La4SiBr6 in Pbam was studied in r²SCAN+rVV10, where its field gradient Vzz (Si) equals -0.56 ×10²¹ V/m² and its field gradient's asymmetry (Si) equals 0.20.

O6PuRb2Sr in #225 was studied in DFT-r2SCAN, where its r2SCAN gap without the coupling equals 0.71 eV.

Within DFT-r2SCAN, lanthanum zinc pentaborate (LaZnB5O10) in #14 is found to have a bulk over shear modulus of 2.17, a longitudinal sound speed of 7.70 km/s, a transverse sound speed of 4.12 km/s, a mean sound speed of 4.60 km/s, a Debye temperature of 650 K and a minimum lattice thermal conductivity of 2.0 W/(m K).

Within r²SCAN+rVV10 shifted to the HSE06 gap, AlInS3 in #36 is found to have an onset of direct absorption at 1 per μm of 3.22 eV, a calculated onset above band gap of 0.21 eV, an onset of direct absorption at 10 per μm of 3.73 eV, a direct absorption at 589 nm of 0.00 per μm and an efficiency of an ideal solar cell 0.5 μm thick by direct absorption of 2.6 %.